Calculations on LaPd2Si2 (P4/nmm) with DFT-r2SCAN yield a La-5d N(E<sub>F</sub>) per eV per La atom of 0.76, a La-4f N(E<sub>F</sub>) per eV per La atom of 0.083, a Pd-4d N(E<sub>F</sub>) per eV per Pd atom of 0.27 and a Si-3p N(E<sub>F</sub>) per eV per Si atom of 0.45. With DFT-r2SCAN, we obtain for ordered NiRhGe<sub>0.5</sub>Si<sub>0.5</sub> (Pmc2<sub>1</sub>) a Ni-3d N(E<sub>F</sub>) per eV per Ni atom of 0.73, a Rh-4d N(E<sub>F</sub>) per eV per Rh atom of 0.81, a Ge-4s N(E<sub>F</sub>) per eV per Ge atom of 0.037, a Ge-4p N(E<sub>F</sub>) per eV per Ge atom of 0.29 and a Si-3p N(E<sub>F</sub>) per eV per Si atom of 0.26. Calculations on V<sub>2</sub>As (Cmce) with DFT-r2SCAN yield a V-3d N(E<sub>F</sub>) per eV per V atom of 0.63, an As-4s N(E<sub>F</sub>) per eV per As atom of 0.007 and an As-4p N(E<sub>F</sub>) per eV per As atom of 0.037. Calculations on HfGe (Pnma) with DFT-r2SCAN yield a Hf-5d N(E<sub>F</sub>) per eV per Hf atom of 0.25, a Ge-4s N(E<sub>F</sub>) per eV per Ge atom of 0.013 and a Ge-4p N(E<sub>F</sub>) per eV per Ge atom of 0.055. With DFT-r2SCAN, we obtain for ScRuGa (P-62m) a Sc-3d N(E<sub>F</sub>) per eV per Sc atom of 0.59, a Ru-4d N(E<sub>F</sub>) per eV per Ru atom of 0.44, a Ga-4s N(E<sub>F</sub>) per eV per Ga atom of 0.013 and a Ga-4p N(E<sub>F</sub>) per eV per Ga atom of 0.35. With DFT-r2SCAN, we obtain for RhTi<sub>6</sub>S<sub>12</sub> (C2/m) a Rh-4d N(E<sub>F</sub>) per eV per Rh atom of 0.57, a Ti-3d N(E<sub>F</sub>) per eV per Ti atom of 0.60 and a S-3p N(E<sub>F</sub>) per eV per S atom of 0.088. With DFT-r2SCAN, we obtain for Hf<sub>5</sub>Re<sub>24</sub> (I-43m) a Hf-5d N(E<sub>F</sub>) per eV per Hf atom of 0.47 and a Re-5d N(E<sub>F</sub>) per eV per Re atom of 0.77. Calculations on Y<sub>12</sub>Fe<sub>3</sub>In<sub>2</sub> (I4/mmm) with DFT-r2SCAN yield an Y-4d N(E<sub>F</sub>) per eV per Y atom of 0.39, a Fe-3d N(E<sub>F</sub>) per eV per Fe atom of 0.27, an In-5s N(E<sub>F</sub>) per eV per In atom of 0.012 and an In-5p N(E<sub>F</sub>) per eV per In atom of 0.34.